First-principles data

Compound; Symmetry; Theory; Result
Zr4CN; Cmmm; optB86b-vdW; volume per atom 16 Å3/atom
CaAg4Sb2; R-3m; r²SCAN+D3(BJ); formation enthalpy -0.3 eV per atom